Calculated properties

perovskite-type CaZrO3 ((111) film at 0% biaxial strain, space group P21/c) was studied in r2SCAN+rVV10 (remark: not checked against measurements), where its effective number of neighbours coordinating zirconium equals 6, its maximum Zr displacement from the ideal position equals 0.00 Å and its maximum O displacement from the ideal position equals 0.66 Å.
Within CCSD(T)//PBE0-D3(BJ), the gas-phase reaction Sc(vinyl)Cl2 → ScCl2 + vinyl (remark: not checked against measurements) is found to have a bond dissociation energy at 298 K (as an enthalpy) of 351.2 kJ mol⁻¹.
Within r2SCAN, an O atom (bonded to 2 In and 1 Zn; to 2 In, 1 Ga and 1 Zn without the defect; 2.51 Å from the defect) at an O vacancy (charge +2; the missing O was bonded to 2 In and 2 Ga; nearest metals Ga at 2.2 Å, In at 2.3 Å, Ga at 2.3 Å, In at 2.7 Å and Zn at 3.0 Å) in amorphous-phase InGaZnO4 (remark: not checked against measurements; a learned potential made the glass; includes a lasting rearrangement of the glass; without the cell's charged background, about 0.2 eV higher per unit of positive charge; with the core hole its sign may differ) is found to have an initial-state oxygen 1s core-electron binding energy minus its mean value in the film without defects of -0.03 eV and an initial-state O 1s core-level shift (CLS) from the same atom's binding energy in the pristine structure of -0.29 eV.
a regular Hf-O bond near the interface of orthorhombic Hf0.5Zr0.5O2(100) on amorphous SiO2 (0.2 Å into the orthorhombic Hf0.5Zr0.5O2 from interface 1, total charge 0, reaction: among the atoms of Hf-O + H2O, a step that breaks Hf-O, O-Si and O-H and forms O-H) was studied in r2SCAN (remark: one path at one site in one model; a more direct path may be much lower; not checked against measurements), where its E_TS relative to neutral site + H2O(g) equals -0.07 eV.
Within r2SCAN+rVV10, wurtzite AlN with O on 12.5% of the anion sites and compensating vacancies on 4.17% of the cation sites (stress-free, Al46N42O6 cell) (remark: this method missed its lab check) is found to have a kt² of 6.6 %.
Within HSE06, the Ti_Hf defect in ordered Hf0.5Zr0.5O2 (Pc) (polar orthorhombic phase, Hf and Zr in alternate (001) planes, charge +1, spin 1/2, about C1 symmetry, nucleus: O with 2 Hf at 2.02 to 2.20 Å and 1 Zr at 2.15 Å, 5.08 Å from the atom with the most spin) (remark: a lower, rearranged state exists) is found to have a principal component of A(¹⁷O) with the smallest absolute value of 0.18 MHz, a ¹⁷O A-tensor eigenvalue of intermediate magnitude of 0.22 MHz, a ¹⁷O HFC principal value A_ii (greatest in magnitude) of -7.93 MHz and a core contribution to the ¹⁷O Fermi contact term of 2.19 MHz.
GaN (wurtzite), Sb content 25% of cation sites (stress-free, one quasi-random Ga36Sb12N48 cell) was studied in HSE06 (remark: the same calculation in r2SCAN+rVV10 missed its lab check), where its ε_∞,⊥ equals 7.17 and its optical dielectric constant along the c-axis equals 7.53.
Within optB88-vdW//rev-vdW-DF2, HF* on Al-terminated θ-CuAl2(001) with 10.9 F* per nm² already present (1.46 nm² cell) (remark: the same calculation in rev-vdW-DF2 missed its lab check on clean surfaces; the surface itself rearranges; the layer rearranges into a lower form than its reference; the layer has a lower arrangement that the search missed; the search may have missed a lower arrangement of the layer; may include a further rebuilding of the surface) is found to have an adsorption energy (negative values indicate binding) of -0.91 eV.